Simulation summary

crystal  space group  method  result
NiPdB  Fdd2  r2SCAN  bulk modulus 214 GPa
(NH4)3Zr2(SO4)F9·2H2O  C2/m  r2SCAN+rVV10  S quadrupolar coupling constant CQ (absolute value) 1.07 MHz; highest-frequency S NQR line 0.571 MHz
Cs2AgGdBr6  Fm-3m  r2SCAN+rVV10  cell volume per atom 35.2 Å³/atom
Ag7Au3Sb  P3m1  r2SCAN  orbital-resolved DOS at EF for Ag 4d (eV⁻¹ per Ag atom) 0.044; orbital-resolved DOS at EF for Au 5d (eV⁻¹ per Au atom) 0.084; orbital-resolved DOS at EF for Sb 5s (eV⁻¹ per Sb atom) 0.073; orbital-resolved DOS at EF for Sb 5p (eV⁻¹ per Sb atom) 0.58
AlRb2H5  P4/mmm  r2SCAN  average Bader volume of Rb 27.2 Å^3; average Bader volume of Al 4.8 Å^3; average Bader volume of H 13.4 Å^3
GeAsP  C2  r2SCAN+rVV10  mean Bader effective charge QB of Ge 0.55 e; mean Bader effective charge QB of As -0.12 e; mean Bader effective charge QB of P -0.43 e
Ca2Co17  R-3m  r2SCAN  maximum ρλ over the transport axes 17.1 ×10⁻¹⁶ Ω m²; current spin polarization 89 %
Y3InO6  Cmc21  r2SCAN  NN In–O separation 2.02 Å; NN Y–O separation 2.23 Å
OsTlRbCl6  C2  r2SCAN+rVV10  cell volume per atom 30.1 Å³/atom
HgIn2S4  Fd-3m  r2SCAN  splitting of the top two valence bands 0.00 eV
Al2Cu4La  I4/mmm  r2SCAN  absorptive part of the interband relative permittivity at 0.5 eV 52; absorptive part of the interband relative permittivity at 0.75 eV 30; absorptive part of the interband relative permittivity at 1 eV 25; absorptive part of the interband relative permittivity at 1.25 eV 26; absorptive part of the interband relative permittivity at 1.5 eV 26; absorptive part of the interband relative permittivity at 2 eV 22
CoBaAtO6  P312  r2SCAN+U  O quadrupolar coupling constant CQ (absolute value) 7.82 MHz; highest-frequency O NQR line 2.13 MHz
Al2ZnCu2  Pmmn  r2SCAN  stiffness coefficient c11 213 GPa; stiffness coefficient c12 39.9 GPa; stiffness coefficient c13 80.6 GPa; stiffness coefficient c22 206 GPa; stiffness coefficient c23 95.2 GPa; stiffness coefficient c33 182 GPa
La4Bi2N  I4/mmm  r2SCAN+rVV10  total magnetic moment per atom 0.29 μB/atom
MgLuRbTe3  P2_1/m  r2SCAN+rVV10  formation energy relative to the convex hull 23 meV atom⁻¹; energy of cohesion 3.82 eV/atom; D_calc 5.16 g/cm3; ΔEf with SOC -1.355 eV/atom
NbSe2Cl2  P-1  r2SCAN+rVV10  shear modulus of elasticity 17.3 GPa; modulus of elasticity in tension 43.6 GPa; Poisson's coefficient ν 0.26; D_calc 4.49 g/cm3; inverse volume compressibility 23.3 GPa; universal anisotropy index A^U 5.3